Zr4SiC2 in P21/m, no. 11 was studied in r²SCAN+D3(BJ)-ATM, where its density of states within about 0.4 eV of the Fermi level equals 0.454 states/eV per atom.
Within HSE06, Re_W in W2B in I4/mcm, no. 140 (1 in 16) is found to have a substitution energy of 0.02 eV.
Within LDA, Si substituting for As (site 2 of 2) in InGa2P2As in P3m1 (1 in 6) is found to have a calculated widest gap near the Fermi level of 0.271 eV and a calculated gap between filled and empty levels of 0.000 eV.
Within rev-vdW-DF2, SrAg2GeSi in I4mm, no. 107 (remark: doubtful: it includes the strain energy of another functional's geometry) is found to have a formation energy of -0.30 eV/atom.